Crystal; Space group; Case; Functional; Vacuum work function [eV]
rhombohedral Pb2Sn2SbP2; R-3m, No. 166; (0001) surface; r2SCAN+rVV10; 3.91
hexagonal intermetallic Y2In; P6_3/mmc, No. 194; (10-12) surface; r2SCAN; 3.52
monoclinic yttrium copper telluride (YCu2Te3); C2/m, No. 12; (201) surface; r2SCAN+rVV10; 5.17
WRh3; P63/mmc; (10-10) surface; r2SCAN; 4.85